First-principles data

Task: estimate the DFT-HSE06 result for monoclinic Hf$_{3}$GeO$_{8}$ (P2/c).
Answer: magnetization M 0.00 μ_B/atom

Task: estimate the DFT-r2SCAN result for ScAuSi (P-6m2).
Answer: magnetization M 0.00 μ_B/atom

Task: estimate the DFT-r2SCAN result for tetragonal KBaCu$_{2}$Te$_{4}$ (I4mm).
Answer: magnetization M 0.00 μ_B/atom

Task: estimate the DFT-r2SCAN result for trigonal LiAgSnF$_{6}$ (P-31c).
Answer: magnetization M 0.00 μ_B/atom

Q: What does PBE0 give for SrLa2Ga2O7 (I4mm)?
A: The magnetization M is 0.00 μ_B/atom.

Q: What does r²SCAN+U give for orthorhombic Rb$_{2}$FeO$_{3}$ (Cmcm) (remark: the magnetic order is undecided)?
A: The magnetization M is 0.67 μ_B/atom.

Task: estimate the DFT-r2SCAN result for rhombohedral Th$_{2}$Ru$_{3}$Ga (R-3m).
Answer: magnetization M 0.00 μ_B/atom

Task: estimate the vdW-DF-cx result for trigonal La$_{2}$PtI$_{2}$ (P-3m1).
Answer: magnetization M 0.00 μ_B/atom

Q: What does DFT-r2SCAN give for hexagonal K$_{2}$Pt$_{3}$Pb (P6$_{3}$/mmc)?
A: The magnetization M is 0.00 μ_B/atom.

Q: What does r²SCAN+rVV10 give for cubic rubidium antimonide?
A: The magnetization M is 0.00 μ_B/atom.

As measured, CoFe2O4 (spinel, Fd-3m) has a saturation moment per atom of 0.524 μB.
Q: What does r²SCAN+U give for inverse spinel cobalt ferrite (Imma)?
A: The magnetization M is 0.43 μ_B/atom.

Task: estimate the DFT-r2SCAN result for Ta3Ge2 (P4/mbm).
Answer: magnetization M 0.00 μ_B/atom

Task: estimate the DFT-r2SCAN result for Na2CdS2 (I41/acd).
Answer: magnetization M 0.00 μ_B/atom

Task: estimate the r²SCAN+U+rVV10 result for trigonal LiTl$_{2}$VCl$_{6}$ (P-3m1).
Answer: magnetization M 0.00 μ_B/atom

Task: estimate the DFT-r2SCAN result for trigonal zinc (Zn) (P-3m1).
Answer: magnetization M 0.00 μ_B/atom

Task: estimate the r²SCAN+rVV10 result for cubic Li$_{3}$PdSi (P2$_{1}$3).
Answer: magnetization M 0.00 μ_B/atom

Task: estimate the DFT-PBE result for MnP-type iron arsenide.
Answer: magnetization M 0.00 μ_B/atom

Q: What does DFT-r2SCAN give for monoclinic ordered NaSn$_{0.5}$Si$_{0.5}$ (C2/c)?
A: The magnetization M is 0.00 μ_B/atom.

Q: What does r²SCAN+rVV10 give for EuNi2P4 (Fddd) (remark: the magnetic order is undecided)?
A: The magnetization M is 0.00 μ_B/atom.

Task: estimate the DFT-r2SCAN result for DyCu2Si2 (#139) (remark: 4f moments left out).
Answer: magnetization M 0.00 μ_B/atom

Q: What does r²SCAN+rVV10 give for monoclinic Cs$_{2}$RbScCl$_{6}$ (P2$_{1}$/c)?
A: The magnetization M is 0.00 μ_B/atom.

Task: estimate the DFT-r2SCAN result for BaMnP (P4/nmm).
Answer: magnetization M 0.00 μ_B/atom

Task: estimate the DFT-r2SCAN result for monoclinic Na(NH$_{3}$)BH$_{4}$ (Cc).
Answer: magnetization M 0.00 μ_B/atom

Q: What does DFT-PBE give for hexagonal HoMoBS (P6$_{3}$mc) (remark: 4f moments left out)?
A: The magnetization M is 0.00 μ_B/atom.